DFT results

## anti-rutile Ti$_2$N, Ce dopant on a Ti site (Ce$_{\mathrm{Ti}}$), doped with 6.25% cerium
DFT (r2SCAN) results
DOS near E$_F$ (about ±0.4 eV): 0.628 states/eV per atom

## TaCuGe (space group #62)
r²SCAN+SOC results
DOS near E$_F$ (about ±0.4 eV): 0.193 states/eV per atom